First-principles data

Formula & Space group & System & Method & Remark & Result & experimental value \\
\hline
orthorhombic tungsten tetraboride & Immm & shear strain of +3.38% between the [100] and [010] directions & HSE06 & - & computed band-gap energy 0.00 eV & - \\
rhombohedral As$_4$Te$_2$S & R$\bar{3}$m & - & HSE06+D3(BJ) & - & E$_f$ -0.02 eV/atom & - \\
Heusler TiCo$_2$Al & Fm$\bar{3}$m & - & r2SCAN & - & cell parameter a 5.799 angstrom; mass per unit volume 6.563 g/cm3; mean nearest-neighbour distance 2.511 angstrom & a = 5.848 Å (298 K) \\
trigonal TlGeP & P3m1 & - & HSE06 & doubtful: it includes the strain energy of another functional's geometry & E$_f$ 0.13 eV/atom & - \\
Sn5Pb3Si2 & Imm2 & -1.5% biaxial strain in the (010) plane & SCAN & - & average volume per atom 32.8 A^3/atom & - \\
Ir3Ni & R-3m & - & MACE-MPA-0 (machine-learned potential) & - & E$_f$ 0.03 eV/atom & - \\
tetragonal BeCdSi$_2$As$_4$ & I$\bar{4}$ & - & r2SCAN & - & hole effective mass (harmonic mean over directions) 0.224 m_0; isotropic shear modulus μ (Hill approximation) 46.20 GPa; isotropic Young's modulus in the Voigt–Reuss–Hill (VRH) scheme 115.1 GPa; elastic stiffness coefficient c$_{11}$ 119.2 GPa; elastic stiffness coefficient c$_{12}$ 51.43 GPa & - \\
cubic Rb$_4$MoS$_4$ & P$\bar{4}$3m & shear strain of +2.4% between the [110] and [001] directions & HSE06@PBE & - & computed band-gap energy 1.43 eV & - \\